First-principles data

We ran AM05 on A15 AlV$_{3}$ and found that its electronic DOS in a window of about ±0.2 eV centered on the Fermi energy is 1.934 states/eV per atom.
When ordered Ta$_{0.5}$Nb$_{0.5}$C (space group R$\bar{3}$m, #166) (at 5 GPa) is calculated with r²SCAN, the electronic DOS in a window of about ±0.2 eV centered on the Fermi energy is 0.323 states/eV per atom and the avg. Fermi velocity v$_{F}$ is 7.848 10⁵ m/s.
When rock-salt scandium mononitride (-2% biaxial strain in the (001) plane) is calculated with PBE, the electronic DOS in a window of about ±0.2 eV centered on the Fermi energy is 0.028 states/eV per atom, the elastic strain energy is 14.00 meV per atom and the average in-plane stress (tensile positive) is -10.00 GPa.
We ran r²SCAN on B$_{4}$C$_{4}$ScSr (space group P4/m, #83) and found that its electronic DOS in a window of about ±0.2 eV centered on the Fermi energy is 0.099 states/eV per atom.